DFT results

SiO2 on (110)-oriented Si, Si atom (bonded to 3 Si at 2.35 to 2.41 Å; 3.5 Å from the defect's centre; 8.4 Å into the Si from the interface) at a Si vacancy (charge -2; 6.7 Å into the Si from the interface) in a stack / HSE06 ΔSCF (remark: atoms' shifts narrowly missed their lab check; one small model of the interface; the frozen core made Si's shifts 12% too large in test molecules) / Si 2p binding energy shift with respect to the average in the interior of defect-free silicon: -1.00 eV